First-principles data

- ZnAuSrSi2 (space group I-4m2): GGA-PBEsol lowest optical phonon at the zone centre (negative if imaginary) 61.66 cm⁻¹
- AgIrMoW (space group Pmm2), (010)-oriented surface, 6.7 Å thick film: GGA-PBEsol calculated band gap 0.0 eV
- AuCuRb2IBr5 (space group Fmm2): HSE volume 35 Å³ per atom
- ordered Mg0.25Cd0.25Zn0.5O (space group I-4m2): r²SCAN lattice constant a 4.427 Å, lattice constant c 8.656 Å
- Ti4MoC5 (space group R-3m), N substituting for C (site 1 of 3), 1 in 20: GGA-PBEsol density of states within about 0.4 eV of the Fermi level 0.288 states/eV per atom
- Sc2PTe2 (space group R-3m), isolated sheet, 1 layer thick: DFT-LDA density of states within about 0.2 eV of the Fermi level 0.522 states/eV per atom
- AlGa2AsSe3 (space group Cm), (010)-oriented surface, 7.7 Å thick film: HSE12 (remark: doubtful: the cells may differ in a second way, such as a distortion that only some of them made, so their differences needn't come from the stated change) calculated smallest direct gap 2.907 eV
- GeTiTe3 (space group R-3), isolated sheet, 1 layer thick: DFT-LDA density of states within about 0.2 eV of the Fermi level 0.638 states/eV per atom, largest spin moment on one atom 0.000 μB
- Rh3IrY2Ge4 (space group C222), bismuth substituting for germanium (next to 1 Ge and 4 Rh), substituted fraction x = 1/12: TM density of states within about 0.4 eV of the Fermi level 0.471 states/eV per atom
- W2MoS4Se2 (space group P-6m2), Cr substituting for Mo, 1 in 4: r2SCAN+rVV10 calculated widest gap near the Fermi level 1.070 eV, calculated gap between filled and empty levels 1.070 eV
- epsilon1-Cu3Ge, (001)-oriented surface, 9.0 Å thick film: r²SCAN mean distance to the nearest neighbour 2.527 Å, distance between the film's outermost nuclei 7.306 Å, shortest distance between two atoms 2.522 Å
- Cd4Mg2SSe5 (space group Pm), antimony substituting for selenium (site 1 of 5), substituted fraction x = 1/10: r²SCAN lattice constant a 7.435 Å, lattice constant b 4.278 Å, lattice constant c 10.53 Å, mean distance from the doped site to its 4 nearest neighbours 2.774 Å, change in volume per atom 2.021 %
- Rh2Ir3 (space group I4/mmm), neutral iridium monovacancy (next to 4 Ir and 8 Rh), cell size N_atoms = 25: GGA-PBEsol density of states within about 0.4 eV of the Fermi level 1.062 states/eV per atom
- MgZnSe2 (space group Pna21), (110) surface, 10.7 Å film: GAM ionization energy 5.6 eV
- Y4N3 (space group R-3m), (11-20)-oriented surface, 3.5 Å thick film: r²SCAN mean distance to the nearest neighbour 2.171 Å, distance between the film's outermost nuclei 1.865 Å, shortest distance between two atoms 2.138 Å
- Pd2AgS3 (space group P-3m1), neutral Pd vacancy (6-fold site), 36-atom cell: HSE calculated widest gap near the Fermi level 0.910 eV, calculated gap between filled and empty levels 0.000 eV
- chalcopyrite CuBSe2 (space group I-42d), Ge substituting for Cu, 1 in 10: GAM net spin moment of the cell 0.926 μB, largest spin moment on one atom 0.211 μB
- ZnMn4N3 (space group P6_3/mmc): r²SCAN density of states within about 0.4 eV of the Fermi level 0.526 states/eV per atom, spin polarisation near the Fermi level 20.66 %, largest spin moment on one atom 3.006 μB
- VTe2H (space group R3m), neutral hydrogen monovacancy, cell size N_atoms = 28: TM calculated widest gap near the Fermi level 0.215 eV, calculated gap between filled and empty levels 0.215 eV
- ordered Hf0.5Zr0.5PdGe2 (space group P4mm): HSE volume 17 Å³ per atom
- ordered ZnCl1.5Br0.5 (space group Pmm2), cadmium substituting for zinc (next to 2 Br and 2 Cl), substituted fraction x = 1/8: PET-OMat-S+D3(BJ) (machine-learned potential) substitution energy 0.3 eV
- Ca2SiO4 (space group C2/c), (001)-oriented surface, 11.9 Å thick film: HISS ionization energy 8.3 eV
- AuCuAlInTe4 (space group C2): CAM-B3LYP calculated band gap 3.5 eV
- Mn2BaGe2 (space group I4/mmm), (101)-oriented surface, 11.5 Å thick film: PBEsol+DMFT largest lasting moment of a d shell in the paramagnet 3.225 μB, largest instantaneous moment of a d shell 3.424 μB